P-type transport in CsCl-type RbBr (Pm-3m) was studied in r²SCAN+SOC, where its Seebeck coefficient at 600 K and a carrier concentration of 1e+18 cm⁻³ equals 844 uV/K, its Seebeck coefficient at 600 K and a carrier concentration of 1e+19 cm⁻³ equals 646 uV/K, its Seebeck coefficient at 600 K and a carrier concentration of 1e+20 cm⁻³ equals 448 uV/K and its Seebeck coefficient at 600 K and a carrier concentration of 1e+21 cm⁻³ equals 254 uV/K.

Within HSE06+SOC, p-type transport in MoO3 (P4/nmm) is found to have a Seebeck coefficient at 600 K and a carrier concentration of 1e+18 cm⁻³ of 657 uV/K, a Seebeck coefficient at 600 K and a carrier concentration of 1e+19 cm⁻³ of 511 uV/K, a Seebeck coefficient at 600 K and a carrier concentration of 1e+20 cm⁻³ of 313 uV/K and a Seebeck coefficient at 600 K and a carrier concentration of 1e+21 cm⁻³ of 118 uV/K.

P-type transport in Y2Zr2O7 pyrochlore was studied in r²SCAN+SOC, where its Seebeck coefficient at 600 K and a carrier concentration of 1e+18 cm⁻³ equals 806 uV/K, its Seebeck coefficient at 600 K and a carrier concentration of 1e+19 cm⁻³ equals 607 uV/K, its Seebeck coefficient at 600 K and a carrier concentration of 1e+20 cm⁻³ equals 409 uV/K and its Seebeck coefficient at 600 K and a carrier concentration of 1e+21 cm⁻³ equals 211 uV/K.

Conduction electrons in Sr2BiSbO6 (C2/m) was studied in r²SCAN+SOC, where its Seebeck coefficient at 600 K and a carrier concentration of 1e+18 cm⁻³ equals -564 uV/K, its Seebeck coefficient at 600 K and a carrier concentration of 1e+19 cm⁻³ equals -369 uV/K, its Seebeck coefficient at 600 K and a carrier concentration of 1e+20 cm⁻³ equals -196 uV/K and its Seebeck coefficient at 600 K and a carrier concentration of 1e+21 cm⁻³ equals -90 uV/K.

Holes in Sb8Se9S3 (P-1) was studied in HSE06, where its Seebeck coefficient at 600 K and a carrier concentration of 1e+18 cm⁻³ equals 670 uV/K, its Seebeck coefficient at 600 K and a carrier concentration of 1e+19 cm⁻³ equals 471 uV/K, its Seebeck coefficient at 600 K and a carrier concentration of 1e+20 cm⁻³ equals 275 uV/K and its Seebeck coefficient at 600 K and a carrier concentration of 1e+21 cm⁻³ equals 96 uV/K.

P-type transport in RbBa4Sb3O (I4/mcm) was studied in r²SCAN+SOC (remark: The undoped crystal's own electrons and holes change the coefficient by 10 μV/K or more up to 10¹⁸ per cm³ at 900 K, and the second set's often at heavier doping and lower temperature too. Those values hang on the gap, and on giving electrons and holes the same relaxation time. r2SCAN usually makes a gap too narrow. HSE06 gives these bands a gap of 1.51 eV), where its Seebeck coefficient at 600 K and a carrier concentration of 1e+18 cm⁻³ equals 669 uV/K, its Seebeck coefficient at 600 K and a carrier concentration of 1e+19 cm⁻³ equals 471 uV/K, its Seebeck coefficient at 600 K and a carrier concentration of 1e+20 cm⁻³ equals 276 uV/K and its Seebeck coefficient at 600 K and a carrier concentration of 1e+21 cm⁻³ equals 97 uV/K.

Conduction electrons in PbCdOCl2 (P21/c) was studied in r²SCAN+SOC, where its Seebeck coefficient at 600 K and a carrier concentration of 1e+18 cm⁻³ equals -691 uV/K, its Seebeck coefficient at 600 K and a carrier concentration of 1e+19 cm⁻³ equals -493 uV/K, its Seebeck coefficient at 600 K and a carrier concentration of 1e+20 cm⁻³ equals -299 uV/K and its Seebeck coefficient at 600 K and a carrier concentration of 1e+21 cm⁻³ equals -120 uV/K.

P-type transport in CsPbF3 (R3c) was studied in r²SCAN+SOC, where its Seebeck coefficient at 600 K and a carrier concentration of 1e+18 cm⁻³ equals 544 uV/K, its Seebeck coefficient at 600 K and a carrier concentration of 1e+19 cm⁻³ equals 348 uV/K, its Seebeck coefficient at 600 K and a carrier concentration of 1e+20 cm⁻³ equals 164 uV/K and its Seebeck coefficient at 600 K and a carrier concentration of 1e+21 cm⁻³ equals 59 uV/K.